Calculated properties

With harmonic transition-state theory on RPBE//rev-vdW-DF2, we obtain for the splitting of surface-bound SiI2OC(CH3)(CHC(CH3)(O)) into surface-bound acac and SiI2 fragments on the CoSi2(111) slab terminated by silicon (acac: acetylacetonate) a log₁₀ of the forward rate constant k_f (s⁻¹) at 200 °C of 11.0, a log₁₀ of the forward rate constant k_f (s⁻¹) at 300 °C of 11.6, a log₁₀ of the forward rate constant k_f (s⁻¹) at 400 °C of 12.1 and a log10 of the site-normalized backward rate constant in s⁻¹ at unit coverages, 300 °C of 8.8.

Calculations on H_1 on Cu(110) with transition-state theory on PBEsol with r2SCAN+rVV10's prefactor (remark: the same calculation in r2SCAN+rVV10 missed its lab check on barriers; only a scale, as the barrier is under 3 kT) yield an adatom hop rate per path along the easy diffusion direction at 400 °C of 2.2e+12 s⁻¹.